Crystal; System; Theory; Remark; Result
the gas-phase protolysis RuOF4 + HBr → RuOBrF3 + HF; -; transition-state theory with Eckart tunneling on ωB97M-V//ωB97X-D3(BJ); "this method missed its lab check on rates; part of the path wasn't followed, so the barrier may be higher"; "log10 of the rate constant in cm³ molecule⁻¹ s⁻¹ (100 °C, high-pressure limit) -19.5; log10 of the rate constant in cm³ molecule⁻¹ s⁻¹ (200 °C, high-pressure limit) -18.1; log10 of the rate constant in cm³ molecule⁻¹ s⁻¹ (300 °C, high-pressure limit) -17.2; log10 of the rate constant in cm³ molecule⁻¹ s⁻¹ (400 °C, high-pressure limit) -16.5"
gas-phase ligand-exchange reaction Sn(CH₃)₄ + GeH₄ → SnH(CH₃)₃ + GeH₃CH₃; -; transition-state theory with Eckart tunneling on r2SCAN-D4//ωB97X-D3(BJ); not checked against measurements; "log10 of the rate constant in cm³ molecule⁻¹ s⁻¹ (100 °C, high-pressure limit) -50.9; log10 of the rate constant in cm³ molecule⁻¹ s⁻¹ (200 °C, high-pressure limit) -42.8; log10 of the rate constant in cm³ molecule⁻¹ s⁻¹ (300 °C, high-pressure limit) -37.5; log10 of the rate constant in cm³ molecule⁻¹ s⁻¹ (400 °C, high-pressure limit) -33.8"
gas-phase protolysis Ni(CH2CHCH2)Cp + (CH3)2NNH2 → Ni(CH3N(CH3)NH)Cp + CH3CHCH2; -; transition-state theory with Eckart tunneling on PW6B95-D3(BJ)//ωB97X-D3(BJ); the same calculation in ωB97M-V missed its lab check on rates; "log10 of the rate constant in cm³ molecule⁻¹ s⁻¹ (100 °C, high-pressure limit) -26.3; log10 of the rate constant in cm³ molecule⁻¹ s⁻¹ (200 °C, high-pressure limit) -24.2; log10 of the rate constant in cm³ molecule⁻¹ s⁻¹ (300 °C, high-pressure limit) -22.8; log10 of the rate constant in cm³ molecule⁻¹ s⁻¹ (400 °C, high-pressure limit) -21.7"
gas-phase ligand-exchange reaction IrCl(CO)₃ + SiH₂I₂ → IrI(CO)₃ + SiH₂ClI; -; transition-state theory with Eckart tunneling on PBE0-D3(BJ)//ωB97X-D3(BJ); not checked against measurements; "log10 of the rate constant in cm³ molecule⁻¹ s⁻¹ (100 °C, high-pressure limit) -21.5; log10 of the rate constant in cm³ molecule⁻¹ s⁻¹ (200 °C, high-pressure limit) -20.3; log10 of the rate constant in cm³ molecule⁻¹ s⁻¹ (300 °C, high-pressure limit) -19.5; log10 of the rate constant in cm³ molecule⁻¹ s⁻¹ (400 °C, high-pressure limit) -18.9"
protonolysis reaction SiCl₂F₂(g) + HF(g) → SiClF₃(g) + HCl(g); -; transition-state theory with Eckart tunneling on ωB97M-V//ωB97X-D3(BJ); this method missed its lab check on rates; "log10 of the rate constant in cm³ molecule⁻¹ s⁻¹ (100 °C, high-pressure limit) -27.5; log10 of the rate constant in cm³ molecule⁻¹ s⁻¹ (200 °C, high-pressure limit) -24.5; log10 of the rate constant in cm³ molecule⁻¹ s⁻¹ (300 °C, high-pressure limit) -22.4; log10 of the rate constant in cm³ molecule⁻¹ s⁻¹ (400 °C, high-pressure limit) -21.0"
Ni(dmap)2 + CH₃ → Ni(CH₃N(CH₃)CHCH(CH₃)O)(dmap) + CH₄ (gas-phase abstraction); dmap: 1-dimethylamino-2-propoxide; transition-state theory with Eckart tunneling on r2SCAN-D4//ωB97X-D3(BJ); not checked against measurements; "log10 of the rate constant in cm³ molecule⁻¹ s⁻¹ (100 °C, high-pressure limit) -16.0; log10 of the rate constant in cm³ molecule⁻¹ s⁻¹ (200 °C, high-pressure limit) -15.5; log10 of the rate constant in cm³ molecule⁻¹ s⁻¹ (300 °C, high-pressure limit) -15.1; log10 of the rate constant in cm³ molecule⁻¹ s⁻¹ (400 °C, high-pressure limit) -14.7"
gas-phase ligand-exchange reaction GeH₄ + TiCl₄ → GeH₃Cl + TiHCl₃; -; transition-state theory with Eckart tunneling on PBE0-D3(BJ)//ωB97X-D3(BJ); not checked against measurements; "log10 of the rate constant in cm³ molecule⁻¹ s⁻¹ (100 °C, high-pressure limit) -31.6; log10 of the rate constant in cm³ molecule⁻¹ s⁻¹ (200 °C, high-pressure limit) -27.6; log10 of the rate constant in cm³ molecule⁻¹ s⁻¹ (300 °C, high-pressure limit) -25.0; log10 of the rate constant in cm³ molecule⁻¹ s⁻¹ (400 °C, high-pressure limit) -23.1"
gas-phase protolysis Cu(hfac)(cod) + HI → Cu(cod)I + Hhfac; Hhfac: hexafluoroacetylacetone (enol), cod: 1,5-cyclooctadiene, hfac: hexafluoroacetylacetonate; transition-state theory with Eckart tunneling on ωB97M-V//ωB97X-D3(BJ); this method missed its lab check on rates; "log10 of the rate constant in cm³ molecule⁻¹ s⁻¹ (100 °C, high-pressure limit) -15.4; log10 of the rate constant in cm³ molecule⁻¹ s⁻¹ (200 °C, high-pressure limit) -15.0; log10 of the rate constant in cm³ molecule⁻¹ s⁻¹ (300 °C, high-pressure limit) -14.8; log10 of the rate constant in cm³ molecule⁻¹ s⁻¹ (400 °C, high-pressure limit) -14.6"
gas-phase ligand-exchange reaction Al(CH₃)₂Cl + SiF₄ → Al(CH₃)ClF + SiF₃CH₃; -; transition-state theory with Eckart tunneling on PBE0-D3(BJ)//ωB97X-D3(BJ); not checked against measurements; "log10 of the rate constant in cm³ molecule⁻¹ s⁻¹ (100 °C, high-pressure limit) -20.7; log10 of the rate constant in cm³ molecule⁻¹ s⁻¹ (200 °C, high-pressure limit) -19.5; log10 of the rate constant in cm³ molecule⁻¹ s⁻¹ (300 °C, high-pressure limit) -18.7; log10 of the rate constant in cm³ molecule⁻¹ s⁻¹ (400 °C, high-pressure limit) -18.0"
protonolysis reaction Ti(CH₃O)F₃(g) + CH₃OH(g) → Ti(CH₃O)₂F₂(g) + HF(g); -; transition-state theory with Eckart tunneling on ωB97M-V//ωB97X-D3(BJ); this method missed its lab check on rates; "log10 of the rate constant in cm³ molecule⁻¹ s⁻¹ (100 °C, high-pressure limit) -17.4; log10 of the rate constant in cm³ molecule⁻¹ s⁻¹ (200 °C, high-pressure limit) -16.7; log10 of the rate constant in cm³ molecule⁻¹ s⁻¹ (300 °C, high-pressure limit) -16.2; log10 of the rate constant in cm³ molecule⁻¹ s⁻¹ (400 °C, high-pressure limit) -15.9"
the gas-phase insertion SiBr4 + SiF2 → SiBr3SiBrF2; -; transition-state theory with Eckart tunneling on CCSD(T)//ωB97X-D3(BJ); "the same calculation in ωB97M-V missed its lab check on rates; may be far slower at low pressure; its basis overbinds saddles with such heavy atoms, so the barrier is probably too low"; "log10 of the rate constant in cm³ molecule⁻¹ s⁻¹ (100 °C, high-pressure limit) -24.1; log10 of the rate constant in cm³ molecule⁻¹ s⁻¹ (200 °C, high-pressure limit) -22.1; log10 of the rate constant in cm³ molecule⁻¹ s⁻¹ (300 °C, high-pressure limit) -20.7; log10 of the rate constant in cm³ molecule⁻¹ s⁻¹ (400 °C, high-pressure limit) -19.7"
protolysis MoOCl₄ + CH₃C(O)OH → MoO(CH₃C(O)O)Cl₃ + HCl (gas phase); -; transition-state theory with Eckart tunneling on CCSD(T)//ωB97X-D3(BJ); "the same calculation in ωB97M-V missed its lab check on rates; overstated, as the saddle lies below the reactants; its basis overbinds saddles with such heavy atoms, so the barrier is probably too low"; "log10 of the rate constant in cm³ molecule⁻¹ s⁻¹ (100 °C, high-pressure limit) -13.2; log10 of the rate constant in cm³ molecule⁻¹ s⁻¹ (200 °C, high-pressure limit) -13.5; log10 of the rate constant in cm³ molecule⁻¹ s⁻¹ (300 °C, high-pressure limit) -13.6; log10 of the rate constant in cm³ molecule⁻¹ s⁻¹ (400 °C, high-pressure limit) -13.7"
homogeneous gas reaction of Ru(CO)₃ with N₂O yielding RuO(CO)₃ and N₂ by transfer of an oxygen atom; -; transition-state theory with Eckart tunneling on r2SCAN-D4//ωB97X-D3(BJ); "the same calculation in ωB97M-V missed its lab check on rates; spin-contaminated; overstated, as the saddle lies below the reactants; a far lower saddle may exist"; "log10 of the rate constant in cm³ molecule⁻¹ s⁻¹ (100 °C, high-pressure limit) -13.2; log10 of the rate constant in cm³ molecule⁻¹ s⁻¹ (200 °C, high-pressure limit) -13.3; log10 of the rate constant in cm³ molecule⁻¹ s⁻¹ (300 °C, high-pressure limit) -13.3; log10 of the rate constant in cm³ molecule⁻¹ s⁻¹ (400 °C, high-pressure limit) -13.3"
the gas-phase ligand exchange Ta(CH3O)5 + SiH2Cl2 → Ta(CH3O)4Cl + SiH2ClOCH3; -; transition-state theory with Eckart tunneling on PBE0-D3(BJ)//ωB97X-D3(BJ); "not checked against measurements; overstated, as the saddle lies below the reactants"; "log10 of the rate constant in cm³ molecule⁻¹ s⁻¹ (100 °C, high-pressure limit) -12.4; log10 of the rate constant in cm³ molecule⁻¹ s⁻¹ (200 °C, high-pressure limit) -13.3; log10 of the rate constant in cm³ molecule⁻¹ s⁻¹ (300 °C, high-pressure limit) -13.8; log10 of the rate constant in cm³ molecule⁻¹ s⁻¹ (400 °C, high-pressure limit) -14.2"
RhCl₂ + GeH₃Cl abstraction channel of the gas-phase RhCl₃ + GeH₃ reaction; -; transition-state theory with Eckart tunneling on PBE0-D3(BJ)//ωB97X-D3(BJ); "not checked against measurements; in ωB97M-V at 300 °C it's limited by collisions, so only an upper bound; a ground state's spin is unsure; needs a change of spin, so may be far slower; overstated, as the saddle lies below the reactants"; "log10 of the rate constant in cm³ molecule⁻¹ s⁻¹ (100 °C, doublet path, high-pressure limit) -9.5; log10 of the rate constant in cm³ molecule⁻¹ s⁻¹ (200 °C, doublet path, high-pressure limit) -9.5; log10 of the rate constant in cm³ molecule⁻¹ s⁻¹ (300 °C, doublet path, high-pressure limit) -9.4; log10 of the rate constant in cm³ molecule⁻¹ s⁻¹ (400 °C, doublet path, high-pressure limit) -9.4"
gas-phase ligand-exchange reaction SiCl₃CH₂CH₃ + Zn(C₂H₅)₂ → SiCl₂(CH₂CH₃)₂ + Zn(C₂H₅)Cl; -; transition-state theory with Eckart tunneling on r2SCAN-D4//ωB97X-D3(BJ); not checked against measurements; "log10 of the rate constant in cm³ molecule⁻¹ s⁻¹ (100 °C, high-pressure limit) -29.2; log10 of the rate constant in cm³ molecule⁻¹ s⁻¹ (200 °C, high-pressure limit) -26.5; log10 of the rate constant in cm³ molecule⁻¹ s⁻¹ (300 °C, high-pressure limit) -24.8; log10 of the rate constant in cm³ molecule⁻¹ s⁻¹ (400 °C, high-pressure limit) -23.5"
the gas-phase reaction Mo(N(CH3)2)4 + cyclo[OSiH2OSiH2] → Mo(OSiH2OSiH2N(CH3)2)(N(CH3)2)3; "second reactant: a molecular model of a siloxane ring of two Si; surface modeled: silica"; transition-state theory with Eckart tunneling on PW6B95-D3(BJ)//ωB97X-D3(BJ); "not checked against measurements; part of the path wasn't followed, so the barrier may be higher; overstated, as the saddle lies below the reactants"; "log10 of the rate constant in cm³ molecule⁻¹ s⁻¹ (100 °C, high-pressure limit) -9.6; log10 of the rate constant in cm³ molecule⁻¹ s⁻¹ (200 °C, high-pressure limit) -9.6; log10 of the rate constant in cm³ molecule⁻¹ s⁻¹ (300 °C, high-pressure limit) -10.0; log10 of the rate constant in cm³ molecule⁻¹ s⁻¹ (400 °C, high-pressure limit) -10.7"
the gas-phase protolysis NbCl5 + CH3C(O)OH → Nb(CH3C(O)O)Cl4 + HCl; -; transition-state theory with Eckart tunneling on r2SCAN-D4//ωB97X-D3(BJ); "the same calculation in ωB97M-V missed its lab check on rates; overstated, as the saddle lies below the reactants"; "log10 of the rate constant in cm³ molecule⁻¹ s⁻¹ (100 °C, high-pressure limit) -14.0; log10 of the rate constant in cm³ molecule⁻¹ s⁻¹ (200 °C, high-pressure limit) -14.0; log10 of the rate constant in cm³ molecule⁻¹ s⁻¹ (300 °C, high-pressure limit) -13.9; log10 of the rate constant in cm³ molecule⁻¹ s⁻¹ (400 °C, high-pressure limit) -13.8"
protonolysis reaction Ta(CH₃O)Cl₄(g) + CH₃OH(g) → Ta(CH₃O)₂Cl₃(g) + HCl(g); -; transition-state theory with Eckart tunneling on CCSD(T)//ωB97X-D3(BJ); "the same calculation in ωB97M-V missed its lab check on rates; overstated, as the saddle lies below the reactants; its basis overbinds saddles with such heavy atoms, so the barrier is probably too low"; "log10 of the rate constant in cm³ molecule⁻¹ s⁻¹ (100 °C, high-pressure limit) -12.9; log10 of the rate constant in cm³ molecule⁻¹ s⁻¹ (200 °C, high-pressure limit) -13.3; log10 of the rate constant in cm³ molecule⁻¹ s⁻¹ (300 °C, high-pressure limit) -13.5; log10 of the rate constant in cm³ molecule⁻¹ s⁻¹ (400 °C, high-pressure limit) -13.6"
protolysis reaction WF₆(g) + CH₃C(O)OH(g) → W(CH₃C(O)O)F₅(g) + HF(g); -; transition-state theory with Eckart tunneling on r2SCAN-D4//ωB97X-D3(BJ) (ωB97X-V for some structures); the same calculation in ωB97M-V missed its lab check on rates; "log10 of the rate constant in cm³ molecule⁻¹ s⁻¹ (100 °C, high-pressure limit) -20.8; log10 of the rate constant in cm³ molecule⁻¹ s⁻¹ (200 °C, high-pressure limit) -19.4; log10 of the rate constant in cm³ molecule⁻¹ s⁻¹ (300 °C, high-pressure limit) -18.5; log10 of the rate constant in cm³ molecule⁻¹ s⁻¹ (400 °C, high-pressure limit) -17.9"
the gas-phase ligand exchange W(CH3)6 + GeH4 → WH(CH3)5 + GeH3CH3; -; transition-state theory with Eckart tunneling on PW6B95-D3(BJ)//ωB97X-D3(BJ); not checked against measurements; "log10 of the rate constant in cm³ molecule⁻¹ s⁻¹ (100 °C, high-pressure limit) -26.4; log10 of the rate constant in cm³ molecule⁻¹ s⁻¹ (200 °C, high-pressure limit) -24.0; log10 of the rate constant in cm³ molecule⁻¹ s⁻¹ (300 °C, high-pressure limit) -22.4; log10 of the rate constant in cm³ molecule⁻¹ s⁻¹ (400 °C, high-pressure limit) -21.2"
protolysis reaction HfCl₄(g) + (CH₃)₂NNH₂(g) → Hf(CH₃N(CH₃)NH)Cl₃(g) + HCl(g); -; transition-state theory with Eckart tunneling on r2SCAN-D4//ωB97X-D3(BJ); the same calculation in ωB97M-V missed its lab check on rates; "log10 of the rate constant in cm³ molecule⁻¹ s⁻¹ (100 °C, high-pressure limit) -16.7; log10 of the rate constant in cm³ molecule⁻¹ s⁻¹ (200 °C, high-pressure limit) -16.3; log10 of the rate constant in cm³ molecule⁻¹ s⁻¹ (300 °C, high-pressure limit) -16.0; log10 of the rate constant in cm³ molecule⁻¹ s⁻¹ (400 °C, high-pressure limit) -15.7"
gas-phase silyl group transfer between RhCl₃ and SiHCl₃ producing Rh(SiCl₃)Cl₂ and HCl; -; transition-state theory with Eckart tunneling on CCSD(T)//ωB97X-D3(BJ); "not checked against measurements; a ground state's spin is unsure; overstated, as the saddle lies below the reactants; its basis overbinds saddles with such heavy atoms, so the barrier is probably too low"; "log10 of the rate constant in cm³ molecule⁻¹ s⁻¹ (100 °C, high-pressure limit) -9.6; log10 of the rate constant in cm³ molecule⁻¹ s⁻¹ (200 °C, high-pressure limit) -9.6; log10 of the rate constant in cm³ molecule⁻¹ s⁻¹ (300 °C, high-pressure limit) -9.6; log10 of the rate constant in cm³ molecule⁻¹ s⁻¹ (400 °C, high-pressure limit) -9.7"
gas-phase ligand-exchange reaction GeH₃Cl + SiH₄ → GeH₄ + SiH₃Cl; -; transition-state theory with Eckart tunneling on ωB97M-V//ωB97X-D3(BJ); not checked against measurements; "log10 of the rate constant in cm³ molecule⁻¹ s⁻¹ (100 °C, high-pressure limit) -38.1; log10 of the rate constant in cm³ molecule⁻¹ s⁻¹ (200 °C, high-pressure limit) -32.6; log10 of the rate constant in cm³ molecule⁻¹ s⁻¹ (300 °C, high-pressure limit) -28.9; log10 of the rate constant in cm³ molecule⁻¹ s⁻¹ (400 °C, high-pressure limit) -26.3"